{"compound": "monoclinic MoTaW2", "space_group": "#12", "method": "GGA-PBEsol", "lowest optical phonon frequency at Γ (imaginary shown as negative) [cm-1]": 132.9, "total EPC strength λ": 0.185, "mean free path of electrons at 300 K [nm]": 25.36}
{"compound": "tetragonal Ag2BaTe2", "space_group": "#139", "method": "GGA-PBEsol", "lowest optical phonon frequency at Γ (imaginary shown as negative) [cm-1]": 53.41}
{"compound": "orthorhombic AsGa2In2Sb3", "space_group": "#25", "system": "(100)-plane biaxial strain: +1%", "method": "SG4", "lowest optical phonon frequency at Γ (imaginary shown as negative) [cm-1]": 35.48}
{"compound": "In2Se", "space_group": "P-3m1", "system": "-1% biaxial strain in the (11-20) plane", "method": "HSEsol", "lowest optical phonon frequency at Γ (imaginary shown as negative) [cm-1]": 84.78}
{"compound": "tetragonal CsLiMnTe2", "space_group": "#119", "system": "(001)-plane biaxial strain: +1.6%, cell clamped out of plane", "method": "HSE06", "remark": "not the ground state", "lowest optical phonon frequency at Γ (imaginary shown as negative) [cm-1]": 40.04}
{"compound": "rhombohedral Bi2Te3", "system": "uniaxial [1-100] strain of -1.2%", "method": "rVV10", "lowest optical phonon frequency at Γ (imaginary shown as negative) [cm-1]": 37.95}
{"compound": "HgNi", "space_group": "Pm-3m", "system": "-2.25% biaxial strain in the (001) plane", "method": "HISS", "lowest optical phonon frequency at Γ (imaginary shown as negative) [cm-1]": 180.4}
{"compound": "cubic InSSc3", "space_group": "#221", "method": "PET-MAD-S 1.6 (machine-learned potential)", "lowest optical phonon frequency at Γ (imaginary shown as negative) [cm-1]": 90.36}
{"compound": "hexagonal Co3Ni2Pd", "space_group": "#187", "method": "r²SCAN", "lowest optical phonon frequency at Γ (imaginary shown as negative) [cm-1]": 64.06}
{"compound": "tetragonal AlZn2", "space_group": "#139", "method": "r²SCAN", "lowest optical phonon frequency at Γ (imaginary shown as negative) [cm-1]": 109.2}
{"compound": "tetragonal BPtRh2Sc", "space_group": "#123", "method": "PET-OMat-S (machine-learned potential)", "lowest optical phonon frequency at Γ (imaginary shown as negative) [cm-1]": 85.49}
{"compound": "Mg3SSeTe", "space_group": "Cm", "method": "r²SCAN", "lowest optical phonon frequency at Γ (imaginary shown as negative) [cm-1]": 66.28}